Relaxed structures from a DFT study of interstitial As at the Lomer edge dislocation in Si (Fd-3m)

They can include metastable forms and reference structures, such as a clean host or a free molecule. Learned potentials proposed many of the starting structures, and made any amorphous part.

The defect in the dipole's cell (AsSi560, charge -1), relaxed in r2SCAN:
561
Lattice="19.118 -19.3038 -1.9265 19.1181 19.3038 1.9234 0 0 15.3992" pbc="T T T"
Si 19.217 -17.238 0.002
Si 21.23 -15.862 0
Si 17.439 -15.792 0.021
Si 15.892 -11.678 0
Si 19.633 -11.73 0.001
Si 23.465 -11.738 -0.001
Si 12.122 -11.561 -0.002
Si 25.442 -10.38 0.002
Si 14.044 -10.295 -0.001
Si 17.781 -10.317 -0.001
Si 21.553 -10.342 0
Si 8.27 -6.476 0
Si 12.109 -6.474 -0.001
Si 15.816 -6.312 0
Si 19.513 -6.198 0
Si 23.36 -6.185 0.006
Si 27.266 -6.113 0.03
Si 31.263 -6.041 -0.018
Si 10.189 -5.24 -0.001
Si 6.488 -5.025 -0.001
Si 13.89 -5.024 -0.001
Si 17.564 -4.815 -0.001
Si 21.369 -4.807 0
Si 25.234 -4.756 0.008
Si 33.335 -4.73 -0.003
Si 9.006 -1.246 -0.001
Si 11.386 -1.245 0
Si 5.424 -0.764 0.001
Si 14.972 -0.763 0
Si 1.567 -0.701 0.003
Si 18.833 -0.708 0.001
Si 22.693 -0.67 0.004
Si 26.628 -0.553 0.01
Si 35.95 -0.647 0.003
Si 29.21 -4.698 0.079
Si 32.174 -0.41 0.053
Si 18.856 -18.587 1.923
Si 17.605 -14.453 1.941
Si 21.401 -14.493 1.925
Si 19.55 -13.086 1.932
Si 23.4 -13.137 1.925
Si 15.829 -12.986 1.928
Si 10.188 -9.016 1.923
Si 14.042 -9.011 1.924
Si 17.776 -8.982 1.925
Si 21.542 -8.956 1.926
Si 25.422 -8.962 1.938
Si 29.301 -8.928 1.924
Si 8.257 -7.751 1.924
Si 12.119 -7.749 1.924
Si 15.885 -7.624 1.925
Si 19.618 -7.563 1.925
Si 23.455 -7.578 1.93
Si 27.337 -7.524 1.95
Si 10.194 -3.994 1.924
Si 6.585 -3.724 1.925
Si 13.804 -3.722 1.924
Si 17.383 -3.458 1.923
Si 21.202 -3.435 1.924
Si 25.141 -3.346 1.924
Si 33.473 -3.332 1.92
Si 29.305 -3.081 1.889
Si 8.506 -2.479 1.924
Si 11.882 -2.479 1.925
Si 4.991 -2.098 1.925
Si 15.4 -2.097 1.924
Si 19.192 -2.052 1.924
Si 23.044 -2.023 1.924
Si 35.582 -2.009 1.919
Si 27.039 -1.902 1.921
Si 31.606 -1.861 1.884
Si 7.947 1.896 1.925
Si 12.447 1.897 1.925
Si 3.952 2.026 1.927
Si 16.44 2.027 1.925
Si 20.293 2.058 1.925
Si 24.084 2.104 1.927
Si 27.62 2.45 1.906
Si 31.016 2.48 1.919
Si 10.198 3.112 1.925
Si 6.054 3.344 1.925
Si 14.34 3.345 1.926
Si 18.283 3.439 1.925
Si 22.103 3.463 1.928
Si 25.702 3.707 1.921
Si 32.935 3.733 1.929
Si 29.309 3.975 1.919
Si 8.255 7.48 1.926
Si 12.127 7.484 1.925
Si 16.031 7.572 1.925
Si 19.872 7.564 1.924
Si 23.612 7.613 1.92
Si 27.377 7.739 1.922
Si 10.189 8.923 1.927
Si 14.053 8.936 1.925
Si 17.95 8.959 1.924
Si 21.722 8.978 1.922
Si 25.453 9.003 1.922
Si 29.307 9.007 1.922
Si 23.679 12.99 1.923
Si 16.106 13.141 1.924
Si 19.974 13.109 1.924
Si 18.115 14.505 1.921
Si 21.93 14.487 1.923
Si 34.592 2.17 1.967
Si 19.204 -17.245 3.848
Si 21.22 -15.867 3.847
Si 17.401 -15.829 3.847
Si 15.892 -11.672 3.849
Si 19.639 -11.72 3.85
Si 12.117 -11.56 3.849
Si 14.041 -10.295 3.849
Si 17.782 -10.314 3.85
Si 8.271 -6.476 3.849
Si 12.112 -6.473 3.849
Si 15.823 -6.309 3.849
Si 19.526 -6.194 3.848
Si 23.389 -6.169 3.848
Si 27.343 -6.036 3.844
Si 31.271 -6.027 3.844
Si 10.191 -5.24 3.849
Si 6.489 -5.026 3.849
Si 13.895 -5.023 3.849
Si 17.575 -4.814 3.848
Si 21.389 -4.805 3.848
Si 25.28 -4.742 3.848
Si 33.336 -4.732 3.845
Si 29.311 -4.563 3.828
Si 9.005 -1.246 3.849
Si 11.386 -1.244 3.85
Si 5.415 -0.766 3.85
Si 14.977 -0.764 3.849
Si 1.546 -0.706 3.85
Si 18.843 -0.71 3.849
Si 22.712 -0.671 3.848
Si 35.91 -0.659 3.847
Si 26.657 -0.548 3.846
Si 31.971 -0.536 3.838
Si 7.55 0.544 3.849
Si 12.843 0.547 3.849
Si 3.61 0.67 3.849
Si 16.782 0.675 3.849
Si 20.651 0.714 3.849
Si 24.518 0.766 3.848
Si 34.113 0.786 3.847
Si 28.123 1.237 3.843
Si 30.508 1.248 3.842
Si 18.103 4.809 3.85
Si 25.605 5.012 3.846
Si 29.307 5.228 3.842
Si 23.676 6.302 3.848
Si 27.387 6.464 3.847
Si 31.225 6.47 3.847
Si 21.721 10.316 3.847
Si 25.453 10.288 3.848
Si 14.05 10.375 3.848
Si 17.95 10.35 3.849
Si 16.033 11.739 3.849
Si 19.877 11.74 3.848
Si 23.611 11.677 3.848
Si 12.12 11.827 3.848
Si 22.122 15.844 3.849
Si 18.299 15.873 3.848
Si 20.317 17.255 3.847
Si 23.465 -11.741 3.854
Si 25.441 -10.384 3.859
Si 21.557 -10.338 3.851
Si 10.196 4.574 3.85
Si 6.175 4.741 3.85
Si 14.214 4.744 3.85
Si 21.915 4.818 3.851
Si 33.018 5.033 3.851
Si 8.235 6.035 3.851
Si 12.155 6.039 3.851
Si 16.105 6.172 3.851
Si 19.966 6.199 3.85
Si 18.856 -18.588 5.773
Si 17.602 -14.456 5.755
Si 21.397 -14.498 5.77
Si 19.547 -13.09 5.764
Si 23.394 -13.146 5.771
Si 15.828 -12.987 5.77
Si 10.19 -9.015 5.775
Si 14.045 -9.01 5.774
Si 17.781 -8.98 5.774
Si 21.552 -8.949 5.773
Si 25.446 -8.934 5.772
Si 29.31 -8.92 5.772
Si 8.258 -7.751 5.775
Si 12.12 -7.748 5.774
Si 15.889 -7.623 5.774
Si 19.625 -7.56 5.773
Si 23.469 -7.568 5.773
Si 27.374 -7.477 5.772
Si 10.193 -3.994 5.774
Si 6.583 -3.724 5.774
Si 13.805 -3.721 5.774
Si 17.387 -3.458 5.773
Si 21.21 -3.435 5.772
Si 25.156 -3.343 5.772
Si 33.463 -3.336 5.773
Si 29.309 -3.106 5.772
Si 8.505 -2.479 5.773
Si 11.882 -2.479 5.774
Si 4.988 -2.099 5.774
Si 15.402 -2.098 5.773
Si 19.197 -2.053 5.773
Si 23.053 -2.023 5.772
Si 35.571 -2.014 5.772
Si 27.051 -1.896 5.772
Si 31.573 -1.883 5.772
Si 7.944 1.895 5.774
Si 12.448 1.896 5.774
Si 3.944 2.023 5.774
Si 16.443 2.026 5.774
Si 20.297 2.057 5.773
Si 24.093 2.098 5.773
Si 34.531 2.113 5.771
Si 27.624 2.466 5.772
Si 31.003 2.475 5.772
Si 10.198 3.11 5.774
Si 6.05 3.342 5.774
Si 14.342 3.345 5.775
Si 18.285 3.438 5.774
Si 22.108 3.46 5.774
Si 25.7 3.712 5.772
Si 32.923 3.726 5.772
Si 29.309 3.987 5.772
Si 8.258 7.482 5.776
Si 12.128 7.486 5.775
Si 16.03 7.575 5.774
Si 19.869 7.566 5.774
Si 23.608 7.616 5.773
Si 27.376 7.739 5.773
Si 10.193 8.928 5.776
Si 14.052 8.94 5.775
Si 17.948 8.961 5.775
Si 21.72 8.98 5.773
Si 25.452 9.003 5.773
Si 29.304 9.009 5.773
Si 23.679 12.99 5.773
Si 16.108 13.142 5.773
Si 19.975 13.108 5.774
Si 18.113 14.5 5.773
Si 21.928 14.486 5.773
Si 19.216 -17.24 7.694
Si 21.229 -15.865 7.696
Si 17.438 -15.794 7.676
Si 15.891 -11.679 7.697
Si 19.631 -11.732 7.693
Si 23.463 -11.742 7.69
Si 12.121 -11.561 7.699
Si 25.439 -10.386 7.685
Si 14.044 -10.296 7.697
Si 17.78 -10.318 7.696
Si 21.551 -10.345 7.692
Si 8.271 -6.475 7.699
Si 12.112 -6.473 7.699
Si 15.823 -6.31 7.698
Si 19.526 -6.194 7.697
Si 23.39 -6.169 7.696
Si 27.343 -6.036 7.7
Si 31.27 -6.027 7.701
Si 10.191 -5.24 7.699
Si 6.489 -5.025 7.699
Si 13.895 -5.023 7.698
Si 17.575 -4.815 7.697
Si 21.389 -4.805 7.697
Si 25.28 -4.742 7.696
Si 33.336 -4.732 7.7
Si 29.311 -4.563 7.716
Si 9.005 -1.246 7.698
Si 11.386 -1.244 7.699
Si 5.415 -0.766 7.699
Si 14.977 -0.764 7.697
Si 1.546 -0.706 7.699
Si 18.843 -0.71 7.697
Si 22.712 -0.671 7.696
Si 35.91 -0.659 7.696
Si 26.658 -0.548 7.699
Si 31.971 -0.536 7.707
Si 7.55 0.544 7.699
Si 12.843 0.547 7.698
Si 3.61 0.67 7.699
Si 16.782 0.675 7.698
Si 20.65 0.714 7.697
Si 24.518 0.766 7.699
Si 34.113 0.786 7.696
Si 28.123 1.237 7.701
Si 30.508 1.248 7.702
Si 10.197 4.573 7.698
Si 6.175 4.74 7.698
Si 14.215 4.744 7.699
Si 18.103 4.809 7.698
Si 21.915 4.817 7.696
Si 25.605 5.012 7.699
Si 33.017 5.032 7.693
Si 29.306 5.227 7.702
Si 8.237 6.034 7.698
Si 12.156 6.04 7.699
Si 16.105 6.173 7.699
Si 19.966 6.199 7.697
Si 23.676 6.302 7.698
Si 27.387 6.464 7.698
Si 31.224 6.469 7.697
Si 21.721 10.316 7.699
Si 25.454 10.288 7.698
Si 14.052 10.377 7.699
Si 17.95 10.351 7.699
Si 16.033 11.74 7.699
Si 19.877 11.74 7.699
Si 23.611 11.677 7.698
Si 12.127 11.83 7.699
Si 22.118 15.843 7.698
Si 18.293 15.872 7.698
Si 20.311 17.253 7.698
Si 18.881 -18.582 9.622
Si 17.601 -14.461 9.617
Si 21.402 -14.493 9.621
Si 19.546 -13.092 9.62
Si 23.4 -13.138 9.619
Si 15.829 -12.989 9.623
Si 10.19 -9.016 9.624
Si 14.044 -9.012 9.623
Si 17.776 -8.984 9.621
Si 21.54 -8.96 9.617
Si 25.421 -8.963 9.606
Si 29.301 -8.928 9.621
Si 8.258 -7.751 9.624
Si 12.12 -7.75 9.623
Si 15.886 -7.624 9.622
Si 19.618 -7.564 9.619
Si 23.454 -7.581 9.613
Si 27.337 -7.525 9.594
Si 10.193 -3.994 9.624
Si 6.584 -3.724 9.623
Si 13.804 -3.721 9.623
Si 17.383 -3.458 9.622
Si 21.202 -3.435 9.621
Si 25.141 -3.346 9.619
Si 33.473 -3.332 9.625
Si 8.505 -2.479 9.623
Si 11.882 -2.479 9.623
Si 4.991 -2.098 9.624
Si 15.4 -2.097 9.622
Si 19.192 -2.052 9.622
Si 23.043 -2.023 9.621
Si 35.582 -2.009 9.625
Si 27.039 -1.902 9.623
Si 7.948 1.895 9.623
Si 12.448 1.896 9.623
Si 3.952 2.025 9.622
Si 16.44 2.027 9.622
Si 20.293 2.058 9.621
Si 24.084 2.103 9.62
Si 34.591 2.17 9.576
Si 27.62 2.45 9.637
Si 31.016 2.48 9.626
Si 10.199 3.11 9.623
Si 6.054 3.343 9.622
Si 14.341 3.345 9.623
Si 18.283 3.439 9.622
Si 22.104 3.463 9.62
Si 25.702 3.708 9.624
Si 32.934 3.733 9.615
Si 29.308 3.975 9.626
Si 8.257 7.481 9.621
Si 12.128 7.486 9.623
Si 16.031 7.574 9.624
Si 19.872 7.564 9.623
Si 23.612 7.613 9.625
Si 27.377 7.738 9.623
Si 10.193 8.928 9.621
Si 14.053 8.939 9.623
Si 17.95 8.959 9.624
Si 21.723 8.978 9.624
Si 25.453 9.003 9.623
Si 29.307 9.006 9.623
Si 23.679 12.991 9.622
Si 16.108 13.142 9.625
Si 19.975 13.109 9.623
Si 18.113 14.501 9.624
Si 21.928 14.486 9.623
Si 29.305 -3.082 9.656
Si 31.605 -1.861 9.661
Si 19.22 -17.238 11.548
Si 21.232 -15.861 11.547
Si 17.43 -15.805 11.548
Si 15.893 -11.678 11.548
Si 19.633 -11.731 11.547
Si 23.465 -11.739 11.545
Si 12.122 -11.562 11.548
Si 25.442 -10.38 11.543
Si 14.045 -10.296 11.548
Si 17.781 -10.317 11.547
Si 21.553 -10.343 11.545
Si 8.27 -6.476 11.548
Si 12.109 -6.475 11.548
Si 15.817 -6.312 11.547
Si 19.513 -6.199 11.544
Si 23.36 -6.186 11.537
Si 27.266 -6.114 11.513
Si 10.189 -5.24 11.548
Si 6.489 -5.025 11.548
Si 13.89 -5.024 11.548
Si 17.565 -4.815 11.547
Si 21.368 -4.807 11.545
Si 25.233 -4.757 11.535
Si 29.21 -4.699 11.464
Si 33.335 -4.73 11.548
Si 9.006 -1.246 11.548
Si 11.386 -1.245 11.548
Si 5.424 -0.764 11.548
Si 14.972 -0.763 11.546
Si 1.567 -0.702 11.546
Si 18.833 -0.708 11.545
Si 22.692 -0.67 11.541
Si 26.629 -0.553 11.536
Si 35.95 -0.648 11.54
Si 32.174 -0.41 11.492
Si 7.555 0.546 11.548
Si 12.841 0.547 11.548
Si 3.623 0.673 11.548
Si 16.776 0.676 11.547
Si 20.641 0.716 11.544
Si 24.5 0.772 11.543
Si 34.226 0.879 11.494
Si 30.536 1.225 11.547
Si 10.197 4.573 11.547
Si 6.176 4.741 11.547
Si 14.215 4.743 11.548
Si 18.105 4.808 11.548
Si 21.919 4.815 11.548
Si 33.02 5.025 11.546
Si 29.311 5.227 11.547
Si 8.236 6.035 11.546
Si 12.156 6.039 11.547
Si 16.106 6.171 11.548
Si 19.969 6.197 11.548
Si 27.39 6.462 11.548
Si 31.23 6.466 11.547
Si 17.95 10.349 11.549
Si 21.721 10.316 11.548
Si 25.453 10.288 11.547
Si 14.051 10.375 11.55
Si 16.033 11.738 11.549
Si 19.877 11.74 11.548
Si 23.611 11.677 11.547
Si 12.12 11.826 11.549
Si 22.122 15.844 11.548
Si 18.299 15.873 11.548
Si 20.317 17.256 11.548
Si 31.263 -6.042 11.562
Si 28.151 1.19 11.552
Si 25.612 5.005 11.552
Si 23.682 6.297 11.55
Si 18.882 -18.582 13.474
Si 17.601 -14.46 13.478
Si 21.402 -14.493 13.473
Si 19.546 -13.091 13.474
Si 23.4 -13.137 13.472
Si 15.829 -12.989 13.473
Si 10.19 -9.016 13.473
Si 14.044 -9.012 13.473
Si 17.777 -8.983 13.473
Si 21.543 -8.956 13.472
Si 25.428 -8.952 13.472
Si 29.298 -8.936 13.472
Si 8.258 -7.751 13.474
Si 12.12 -7.749 13.473
Si 15.886 -7.623 13.473
Si 19.619 -7.562 13.472
Si 23.457 -7.574 13.472
Si 27.351 -7.512 13.472
Si 10.191 -3.995 13.473
Si 6.59 -3.725 13.474
Si 13.794 -3.724 13.473
Si 17.355 -3.462 13.472
Si 21.131 -3.446 13.472
Si 24.947 -3.39 13.471
As 28.759 -3.379 13.471
Si 33.591 -3.35 13.472
Si 8.507 -2.478 13.473
Si 11.877 -2.479 13.474
Si 5.002 -2.097 13.474
Si 15.383 -2.096 13.473
Si 19.152 -2.053 13.473
Si 22.941 -2.025 13.472
Si 35.643 -2.006 13.471
Si 26.746 -1.931 13.473
Si 32.03 -1.632 13.473
Si 29.746 -1.259 13.468
Si 7.949 1.896 13.473
Si 12.448 1.897 13.473
Si 3.953 2.026 13.474
Si 16.442 2.026 13.473
Si 20.297 2.056 13.473
Si 24.09 2.099 13.473
Si 34.582 2.152 13.471
Si 27.648 2.437 13.472
Si 31.011 2.472 13.472
Si 10.199 3.112 13.473
Si 6.055 3.344 13.473
Si 14.341 3.345 13.474
Si 18.286 3.438 13.473
Si 22.109 3.46 13.473
Si 25.72 3.69 13.472
Si 32.933 3.723 13.472
Si 29.316 3.979 13.472
Si 8.255 7.479 13.472
Si 12.127 7.484 13.473
Si 16.031 7.572 13.473
Si 19.872 7.563 13.473
Si 23.611 7.615 13.472
Si 27.378 7.739 13.472
Si 10.189 8.923 13.471
Si 14.053 8.936 13.473
Si 17.95 8.958 13.474
Si 21.722 8.979 13.473
Si 25.454 9.003 13.472
Si 29.308 9.006 13.472
Si 23.679 12.991 13.472
Si 16.106 13.14 13.473
Si 19.975 13.109 13.473
Si 18.116 14.505 13.475
Si 21.93 14.488 13.473
Si 7.555 0.546 15.399
Si 12.84 0.548 15.399
Si 3.623 0.673 15.4
Si 16.776 0.676 15.399
Si 20.641 0.716 15.401
Si 24.499 0.771 15.403
Si 34.226 0.879 15.449
Si 28.151 1.19 15.391
Si 30.536 1.225 15.397
Si 10.196 4.573 15.399
Si 6.176 4.741 15.399
Si 14.215 4.743 15.399
Si 18.105 4.808 15.398
Si 21.919 4.815 15.399
Si 25.612 5.005 15.392
Si 33.021 5.025 15.397
Si 29.311 5.227 15.397
Si 8.235 6.035 15.399
Si 12.155 6.038 15.399
Si 16.106 6.171 15.399
Si 19.969 6.197 15.399
Si 23.682 6.297 15.394
Si 27.39 6.462 15.397
Si 31.23 6.466 15.397
Si 17.95 10.35 15.399
Si 21.721 10.317 15.397
Si 25.453 10.288 15.397
Si 14.054 10.37 15.398
Si 16.032 11.738 15.398
Si 19.876 11.741 15.398
Si 23.611 11.678 15.397
Si 12.119 11.806 15.398
Si 22.14 15.843 15.398
Si 18.345 15.878 15.398
Si 20.346 17.26 15.398
